crystal  space group  system  method  remark  ΔE_sub [eV]
PbSnSe2  #166  Cl_Se (next to 6 Pb), 1 out of 16  r²SCAN+rVV10  -  -0.24
MgPd3Au3  #176  Cd_Pd, 1 out of 12  HSE06  doubtful: it includes the strain energy of another functional's geometry  -0.09